Crystal, Symmetry, System, Functional, E_surf [J/m^2]
tetragonal AgCuCdSiSe₄ (1 0 2) surface, #82, -, r2SCAN, 0.4
trigonal In₈Bi (0001) surface, #162, -, r2SCAN+rVV10, 0.4
rhombohedral BaYS₂ (10-17) surface, #166, -, PBEsol, 0.7
Ti6Ru7Al, R-3, (3-1-21) surface, r2SCAN, 3.1